Computed values

According to PBE, ordered Ge$_{1.5}$Sn$_{1.5}$N$_4$ in R3 (remark: doubtful) has a m$_h$* (harmonic average over directions) of 1.687 m_0.

At the PBE level, Li$_2$MnCl$_4$ in Cmmm (remark: doubtful) shows a m$_h$* (harmonic average over directions) of 1.964 m_0.

According to BLYP, h-boron nitride ((0001) plane strained biaxially by +1%) (remark: doubtful) has a m$_h$* (harmonic average over directions) of 0.989 m_0.

According to LDA, ordered Ge$_{1.5}$Si$_{1.5}$N$_4$ in R3 (remark: doubtful) has a m$_h$* (harmonic average over directions) of 1.481 m_0.

According to PBE, Li$_2$CuAl$_3$O$_6$ in C2/m (remark: doubtful) has a m$_h$* (harmonic average over directions) of 3.485 m_0.

According to WC, zincblende indium(III) phosphide has a m$_h$* (harmonic average over directions) of 0.095 m_0. In experiments on it, the hole mass is 0.6 m_e (298 K, density-of-states).

According to r2SCAN, HgZn7Te8 in Pm has a m$_h$* (harmonic average over directions) of 0.242 m_0.

At the LDA level, a sheet of W2Mo2S5Se3 (remark: doubtful) shows a m$_h$* (harmonic average over directions) of 3.599 m_0.

At the PBE+D3(BJ) level, germanium(IV) fluoride (GeF$_4$) in I4/mmm (at 2 gigapascals) shows a m$_h$* (harmonic average over directions) of 2.648 m_0.

At the GLLB-SC level, HfPtS$_2$Se$_2$ in P3m1 (uniaxially strained by -1% along [1$\bar{1}$00]) (remark: doubtful) shows a m$_h$* (harmonic average over directions) of 1.300 m_0.

At the PBEsol level, Ti$_2$ZnCdO$_6$ in R3, #146 (biaxially strained by -0.5% in the (0001) plane) (remark: doubtful) shows a m$_h$* (harmonic average over directions) of 1.647 m_0.

According to PBEsol, GeSn3Si2N8 in C2 has a m$_h$* (harmonic average over directions) of 1.450 m_0.

At the PBE level, InAlO$_3$ in R3c shows a m$_h$* (harmonic average over directions) of 2.664 m_0, a shear modulus (VRH average) of 94.40 GPa, a Young's modulus (Voigt–Reuss–Hill average) of 238.4 GPa, a stiffness matrix element C11 of 351.6 GPa and a stiffness matrix element C12 of 142.9 GPa.

According to AM05+U, Au$_3$PS$_4$ in Pmn2$_1$ has a m$_h$* (harmonic average over directions) of 0.662 m_0.

At the LDA level, GaAl2Sb2As in Cm (remark: doubtful: the gap is so narrow that the bands may be inverted) shows a m$_h$* (harmonic average over directions) of 0.110 m_0.

According to mBJ, YAlIn$_2$N$_4$ in Pmm2 (remark: doubtful) has a m$_h$* (harmonic average over directions) of 0.592 m_0.